Computed values

compound & system & functional & remark & core-level O 1s binding-energy shift (relative to O bonded to C and Al in gaseous AlMe2(OiPr)) [eV] & initial-state part of the O 1s shift (relative to O bonded to C and Al in gaseous AlMe2(OiPr)) [eV] & final-state (screening) part of the O 1s shift (relative to O bonded to C and Al in gaseous AlMe2(OiPr)) [eV] \\
\hline
non-crystalline SiO$_{2}$ carrying 4.1 OH per nm² of surface & O atom (in C4H10AlO; bonded to C and Al; accepting 2 H bonds from O) of the adsorbed product of the step O-H* + AlMe2(OiPr) → O-AlMe(OiPr)* + CH4, surface coverage 0.69 nm⁻² & r2SCAN ΔSCF on r2SCAN+rVV10 geometries & not checked against measurements; one small patch, and a learned potential made the glass; the surface is metastable, as it has a lower form; the product may have lower forms & 0.26 & 1.02 & -0.76 \\